Calculated properties

| compound | symmetry | theory | remark | result |
|---|---|---|---|---|
| Cr₂WSi₆ | C222, #21 | hybrid DFT (HSE06) | - | computed band gap 1.14 eV |
| Pd₃Ni₄Co | I4/mmm, #139 | DFT (r2SCAN) | - | interband ε2 (0.5 eV) 114; interband ε2 (0.75 eV) 47; interband ε2 (1 eV) 41; interband ε2 (1.25 eV) 38; interband ε2 (1.5 eV) 34; interband ε2 (2 eV) 18 |
| C₁₀H₁₂CoNO₇P | P-1, #2 | r²SCAN+rVV10 | - | elastic constant (C44) 20.3 GPa; elastic constant (C55) 12.0 GPa; elastic constant (C66) 17.1 GPa; elastic constant (C14) -3.9 GPa; elastic constant (C15) 4.1 GPa; elastic constant (C16) 0.1 GPa |
| LiBaGaAs2 | C2/m | DFT (r2SCAN) | - | mean Bader basin volume (Li) 3.5 Å³; mean Bader basin volume (Ba) 28.5 Å³; mean Bader basin volume (Ga) 17.8 Å³; mean Bader basin volume (As) 35.6 Å³ |
| MgBiS₂Cl | C2/m, #12 | r²SCAN shifted to the HSE06 gap | - | onset of direct absorption at 1 per μm 3.32 eV; computed onset above band gap 0.26 eV; onset of direct absorption at 10 per μm 3.56 eV; direct absorption at 589 nm 0.00 per μm; efficiency of an ideal solar cell 0.5 μm thick by direct absorption 1.9 % |
| MnNbO4 | C2/m | r²SCAN+U | - | electron mass (along b) 0.46 m_e; electron mass (at 27° from [101]) 4.3 m_e |
| Pt₂PdRh | R-3m, #166 | DFT (r2SCAN) | - | magnetisation 0.45 T; spin polarisation at Fermi level 3 % |
| Mn₂CaSi₂ | I4/mmm, #139 | DFT (r2SCAN) | - | quadrupole coupling size (Mn) 9.94 MHz; highest NQR line (Mn) 2.98 MHz; field gradient Vzz (Si) 2.61 ×10²¹ V/m²; field gradient's asymmetry (Si) 0.00 |
| MoNbTa | I4mm, #107 | DFT (r2SCAN) | - | colour CIELAB (L*) 80; colour CIELAB (a*) 2; colour CIELAB (b*) 0.00; colour CIELAB (C*) 2 |
| Hf5Si4 | P63/mcm | DFT (r2SCAN) | - | mean Bader charge (Hf) 1.26 e; mean Bader charge (Si) -1.58 e |
| MoOSeCl₇ | P-1, #2 | r²SCAN+U+rVV10 | - | hole mass (along b) 7.5 m_e |
| MoWS₄ | Amm2, #38 | r²SCAN+rVV10 | elastically unstable | elastic constant (C44) -7.9 GPa; elastic constant (C55) 90.9 GPa; elastic constant (C66) 24.5 GPa |
| ZnLaPO | R-3m, #166 | r²SCAN+SOC | - | valence spin splitting 0.00 meV; valence spin splitting coefficient α 0.00 eV Å; conduction spin splitting 0.00 meV; conduction spin splitting coefficient α 0.00 eV Å |
| Sn₄Au₄Sc₃ | Immm, #71 | DFT (r2SCAN) | - | colour CIELAB (L*) 79; colour CIELAB (a*) -1; colour CIELAB (b*) 1; colour CIELAB (C*) 2 |
| Au₄SrBa₅ | C2/m, #12 | DFT (r2SCAN) | - | computed band gap 0.00 eV |
| SnSrOTe | Pnma, #62 | r²SCAN+rVV10 | - | bulk over shear modulus 1.57; longitudinal sound speed 3.25 km/s; transverse sound speed 1.91 km/s; mean sound speed 2.11 km/s; Debye temperature 213 K; minimum lattice thermal conductivity 0.45 W/(m K) |